[HSE06-D3(BJ)//r²SCAN+rVV10] α-cristobalite SiO2(101) with 4.9 single silanols per nm², reaction O-SiH(NMe2)2* + O → O-Si(NMe2)2* + OH (hydrogen abstraction by a radical; following O-H* + SiH(NMe2)3 → O-SiH(NMe2)2* + HNMe2; the grafted Si is bonded to one O of the surface), 1.63 nm² cell (remark: not checked against measurements): ΔE_rxn from the separated reactants to the separated products, at the most favourable site found = -0.46 eV
[r²SCAN ΔSCF on HSE06 geometries] amorphous HfO2 on amorphous SiO2, O atom (bonded to 3 Hf at 2.02 to 2.40 Å; 3.8 Å from the defect's centre; 4.3 Å into the amorphous HfO2 from the interface) at a regular Hf atom (as a self-trapping site) (charge -1; spin moment 1 μB; 2.0 Å into the amorphous HfO2 from the interface) in a stack (remark: atoms' shifts narrowly missed their lab check; one small model of the interface; the mean of any spin-split line; includes a wider rearrangement of the stack): O 1s core-level shift with respect to the mean binding energy in the interior of a-HfO₂ without the defect = -0.70 eV
[HSE] diamond (carbon), Sn at a substitutional site (remark: not converged with the cell's size): ZPL energy for electron capture by the +1 charge state = 5.11 eV, relaxation energy for electron capture in charge state +1 = 0.16 eV, mean phonon energy E_ph for capture of an electron by the +1 charge state = 149 meV, lower limit on the Huang–Rhys factor for electron capture by a center of charge +1 = 1.1, classical NMP barrier (e⁻ capture, initial charge state +1) = 37.14 eV, peak emission energy E_em for electron capture at charge +1 (if radiative) = 4.94 eV
[r²SCAN-D4//ωB97X-D3(BJ)] the gas-phase ion-pair formation e⁻ + SiH3(NEtMe) → SiH2(NEtMe)⁺ + H⁻ + e⁻ (remark: not checked against measurements): thermochemical threshold E_th(0 K) = 9.21 eV
[LAK on r²SCAN geometries] amorphous In-Ga-Zn oxide (In:Ga:Zn = 1:2:1), Ga atom (bonded to 5 O; 2.47 Å from the defect) at interstitial H (charge -1; as a hydroxyl; nearest metals Ga at 2.5 Å, Ga at 2.6 Å, Ga at 2.6 Å, Ga at 2.6 Å and In at 2.6 Å) (remark: such values missed their lab check; a learned potential made the glass; metals trap two of the electrons, and in HSE06 such forms are almost never as stable as charge +1): ⁷¹Ga quadrupolar coupling constant C_Q = -20.9 MHz
[r²SCAN ΔSCF] a-GaZnO (Ga:Zn = 2:1), O atom (neighbours Zn at 1.95 Å (which has 4 O), Zn at 1.98 Å (4 O), Zn at 2.09 Å (3 O), Zn at 2.09 Å (5 O); 2.67 Å from the defect) at interstitial H (charge -1; as H on metal; nearest metals Zn at 1.7 Å, Zn at 1.8 Å, Zn at 1.9 Å, Ga at 3.1 Å and Ga at 3.5 Å) (remark: not checked against measurements; a learned potential made the glass; usually not the lowest form at this charge; includes a lasting rearrangement of the glass; without the cell's charged background, about 0.2 eV higher per unit of positive charge): O 1s core-level binding energy shift relative to the O average in the defect-free film = -1.07 eV
[harmonic transition-state theory on optB88-vdW//rev-vdW-DF2] the reaction cyclo[CH2CHCHCHCH2CHCHCH]* → cyclo[CH2CHCHCHCHCHCHCH]* + H* on Al-terminated θ-CuAl2(001) (remark: the same calculation in rev-vdW-DF2 missed its lab check on barriers): 200 °C forward rate constant, log10(k/s⁻¹) = 3.0, 300 °C forward rate constant, log10(k/s⁻¹) = 4.8, 400 °C forward rate constant, log10(k/s⁻¹) = 6.2, lg(k_rev/s⁻¹) at 300 °C, site-normalised, unit coverages = 6.1
[LAK on r²SCAN geometries] amorphous indium gallium zinc oxide with an atomic ratio of In:Ga:Zn = 1:4:1, O atom (bonded to 2 In and 1 Ga; 3.35 Å from the defect) at an O vacancy holding one H (charge -1; as H on metal; the missing O was bonded to 1 In and 2 Ga; nearest metals Ga at 1.5 Å, In at 1.6 Å, Ga at 2.3 Å, Ga at 3.3 Å and Zn at 3.6 Å) (remark: such values missed their lab check; a learned potential made the glass; metals trap two of the electrons, and in HSE06 such forms are almost never as stable as charge +1): ¹⁷O NMR quadrupolar coupling parameter C_Q = 5.32 MHz
[optB88-vdW//rev-vdW-DF2] reaction W((CH3)3CN)2* → W((CH3)3CN)* + (CH3)3CN* on Si-terminated tetragonal WSi2(112) (remark: the same calculation in rev-vdW-DF2 missed its lab check; a much lower path may exist): activation energy from the adsorbed reactant = 1.78 eV
[transition-state theory on rev-vdW-DF2//r²SCAN+rVV10] clean Si(001)-2×1, strained by +3.0% in its plane, reaction Al (second layer) + Si (top layer) → Al (top layer) + Si (second layer) (direct exchange between the top two layers; the two bonded atoms swap places directly, with no adatom or vacancy to help), 2.51 nm² cell (remark: not checked against measurements; a bare dimer is flat rather than buckled in some state; its electronic state is in doubt; on this stretched face a flat dimer may be lower): decadic logarithm of the kinetic constant in 1/s for an intermediate crossing the barrier at 400 °C = 2.1, decadic logarithm of the kinetic constant in 1/s for an intermediate crossing the barrier at 600 °C = 4.7, decadic logarithm of the kinetic constant in 1/s for an intermediate crossing the barrier at 800 °C = 6.4, decadic logarithm of the kinetic constant in 1/s for an intermediate crossing the barrier at 1000 °C = 7.5
[CCSD(T)//ωB97X-D3(BJ)] gas-phase dissociative ionization e⁻ + MgHEt → MgH + C2H5⁺ + 2 e⁻ (remark: not checked against measurements): thermochemical threshold E_th(0 K) = 10.53 eV
[ωB97M-V//r²SCAN+rVV10 with a CCSD(T) cluster correction] H-covered Si(001)-2×1 with unrebonded SB steps, reaction SiH4(g) + H* → SiH3* + H2(g) (exchange with a surface group; the molecule's Si atom gives one of its own H atoms to the leaving group, and takes the surface's) at a surface Si atom at a step's edge, 4.73 nm² cell (remark: not checked against measurements): adsorption energy before reaction (negative if bound) = -0.23 eV, energy of reaction between isolated reactants and isolated products = -0.01 eV, reaction energy to the adsorbed product state, referenced to the separated reactants, before desorption = -0.05 eV, product desorption energy = 0.04 eV